Calculated properties

gaseous As2H4⁺, doublet, cation of: diarsane / ωB97X-D3(BJ) / bond distance d(As–H): 1.505 Å / arsenic–arsenic distance: 2.354 Å
gas-phase dissociative ionization e⁻ + ZnEt(NH2) → ZnEt⁺ + NH2 + 2 e⁻ / r²SCAN-D4//ωB97X-D3(BJ) (remark: not checked against measurements) / thermochemical threshold Eth(0 K): 10.48 eV